compound & symmetry & case & functional & result & experiment \\
\hline
27R-SiC & R3m & +1.2% biaxial strain in the (0001) plane & MACE-MPA-0 (machine-learned potential) & E_strain 5.390 meV atom⁻¹; mean in-plane stress σ∥ (positive = tensile) 6.688 GPa & - \\
Hf₂ZrWC₄ & C2/m, monoclinic & - & PBE & volume per atom 12 Å^3/atom & - \\
Zr₃Co₂Ni₂Si₅ & Pmm2, orthorhombic & - & PBE & mean density of states in a window of roughly ±0.4 eV centred on EF 0.387 states/eV per atom & - \\
MgRuSn₄ & I4/mcm, tetragonal & +1.2% isotropic strain within the (001) plane & PBE & out-of-plane strain ε⊥ for the (001) orientation -0.595 % & - \\
TiO₂-B & - & - & PBE & theoretical minimum vertical band gap 2.938 eV & TiO2 (anatase, I41/amd): smallest direct gap = 3.5 eV \\
MoRu₉ & P-6m2, hexagonal & (0001) in-plane biaxial strain of -1.5%, no out-of-plane cell relaxation & PBEsol & mean density of states in a window of roughly ±0.2 eV centred on EF 0.816 states/eV per atom; E_strain 16.16 meV atom⁻¹; mean in-plane stress σ∥ (positive = tensile) -13.21 GPa & - \\
Ca₃SnI₈ & P3m1, trigonal & +0.5% isotropic strain within the (0001) plane & rev-vdW-DF2 & lattice parameter along the a axis 4.491 Å; lattice constant c 27.83 Å; density 4.284 g/cm^3; average nearest-neighbor distance 3.153 Å; shortest I–X distance (X in the first shell) 3.137 Å; distance from iodine to the furthest atom in its first coordination sphere 3.202 Å & - \\
MnFe₂NiB₂ & Fmm2, orthorhombic & +1.8% shear deformation between [100] and [010] & r²SCAN & magnetization M 1.2 μ_B/atom & - \\